DFT results

* Tl2CuScBr6 [Fm-3m]: DFT (r2SCAN) ε_∞ (r2SCAN) 5.06
* tetragonal Cu2ZnCl4 [I-42m, no. 121]: DFT (r2SCAN) ε_∞ (r2SCAN) 3.73
* tetragonal BaLu2PtO5 [P4/mbm, no. 127]: DFT (r2SCAN) ε_∞ (r2SCAN) 5.16
* chalcopyrite CuGaSe2: DFT (r2SCAN) ε_∞ (r2SCAN) 9.61; vs experiment: electronic permittivity 7.3 (chalcopyrite, from refractive index squared)
* tetragonal Sr2SiP4 [I-42d, no. 122]: DFT (r2SCAN) ε_∞ (r2SCAN) 8.77
* hexagonal BaHgO2 [P63/mmc, no. 194]: DFT (r2SCAN) ε_∞ (r2SCAN) 3.60
* monoclinic LaSeBr [P21/c, no. 14]: DFT (r2SCAN) ε_∞ (r2SCAN) 5.18
* cubic perovskite BaCeO3: DFT (r2SCAN) ε_∞ (r2SCAN) 4.85
* hexagonal SrAgSb [P63/mmc, no. 194]: DFT (r2SCAN) ε_∞ (r2SCAN) 12.90
* tetragonal Tl2CdF4 [I4/mmm, no. 139]: DFT (r2SCAN) ε_∞ (r2SCAN) 3.14
* rhombohedral K3Sc(O2)3 [R-3c, no. 167]: DFT (r2SCAN) ε_∞ (r2SCAN) 2.47
* ThGe2O6 [C2/m]: DFT (r2SCAN) ε_∞ (r2SCAN) 3.86